* (101) surface of α-cristobalite SiO2 with 4.9 Q³ silanols per nm², reaction Si-O-H* + Sn(NMe2)4 → Si-O-Sn(NMe2)3* + HNMe2 (next cycle's ligand exchange; following O-H* + SiCl4 → O-SiCl3* + HCl and then O-SiCl3* + H2O → O-SiCl2(OH)* + HCl and then O-SiCl2(OH)* + H2O → O-SiCl(OH)2* + HCl and then O-SiCl(OH)2* + H2O → O-Si(OH)3* + HCl; the grafted Si is bonded to one O of the surface), 1.63 nm² supercell: r2SCAN+rVV10 Sn–O interatomic distance for the new bond in the product structure 1.95 Å